Simulation summary

According to B3LYP-D4/C-PCM, the first intermediate in the aqueous cleavage of the Si-N bond of Si(NH2)3-NHSi(CH3)3 (a cluster model of SiCN) by water (helped by H3PO4) (3 further explicit waters, etchant at 1 mol/L, associative path; at this point: adduct) has a Si-N distance (bond to the leaving group) of 1.761 Å, a Si-O distance (new bond) of 1.928 Å and an angle between the new bond and the bond to the leaving group of 90 degrees.
According to B3LYP-D4/C-PCM, the third intermediate in the aqueous cleavage of the Si-N bond of Si(NH2)2F-NHSiH3 (a cluster model of silicon nitride) by F⁻ (3 further explicit waters, etchant at 1 mol/L, associative path; at this point: adduct) has a Si-N distance (bond to the leaving group) of 1.852 Å, a Si-O distance (new bond) of 1.766 Å and an angle between the new bond and the bond to the leaving group of 175 degrees.
According to B3LYP-D4/C-PCM, the first intermediate in the aqueous cleavage of the Si-N bond of Si(NHSiH3)(NH2)2-NHSiH3 (a cluster model of silicon nitride) by acid hydrolysis with H3O⁺ (3 further explicit waters, etchant at 1 mol/L, associative path; at this point: adduct) has a Si-N distance (bond to the leaving group) of 1.729 Å, a Si-O distance (new bond) of 1.907 Å and an angle between the new bond and the bond to the leaving group of 89 degrees.
At the B3LYP-D4/C-PCM level, the third transition state in the aqueous cleavage of the Si-N bond of SiF3-NH2 (a cluster model of silicon nitride) by H3PO4 (3 further explicit waters, etchant at 1 mol/L, associative path; at this point: Si-O forms) shows a Si-N distance (bond to the leaving group) of 1.878 Å, a magnitude of the imaginary frequency of 84 cm-1, a Si-O distance (forming bond) of 3.110 Å and an angle between the forming bond and the bond to the leaving group of 67 degrees.
According to B3LYP-D4/C-PCM, the first intermediate in the aqueous cleavage of the Si-N bond of Si(NH2)F2-NHSiH3 (a cluster model of silicon nitride) by water (3 further explicit waters, in pure water, associative path; at this point: adduct) has a Si-N distance (bond to the leaving group) of 1.722 Å, a Si-O distance (new bond) of 1.922 Å and an angle between the new bond and the bond to the leaving group of 91 degrees.
At the B3LYP-D4/C-PCM level, TS3 for Si–N cleavage in Si(NH$_{2}$)(OH)$_{2}$-NH$_{2}$ (Si3N4 cluster model) by H$_{3}$PO$_{4}$ in water (3 further explicit waters, etchant at 1 mol/L, associative path; at this point: Si-N breaks) shows a Si-N distance (bond to the leaving group) of 2.857 Å and a magnitude of the imaginary frequency of 144 cm-1.
At the B3LYP-D4/C-PCM level, the first transition state in the aqueous cleavage of the Si-N bond of Si(NH2)(OH)2-NHSiH3 (a cluster model of silicon nitride) by HF with H3O⁺ (3 further explicit waters, etchant at 1 mol/L, its parts already together, associative path; at this point: Si-F forms) shows a Si-N distance (bond to the leaving group) of 1.690 Å, a magnitude of the imaginary frequency of 103 cm-1, a Si-F distance (forming bond) of 2.558 Å and an angle between the forming bond and the bond to the leaving group of 80 degrees.
According to B3LYP-D4/C-PCM, the first intermediate on the aqueous Si–N cleavage pathway for HF-assisted water attack on the silicon nitride cluster Si(NH$_{2}$)$_{3}$-NH$_{2}$ (3 further explicit waters, etchant at 1 mol/L, associative path; at this point: adduct) has a Si-N distance (bond to the leaving group) of 1.730 Å, a Si-O distance (new bond) of 1.857 Å and an angle between the new bond and the bond to the leaving group of 89 degrees.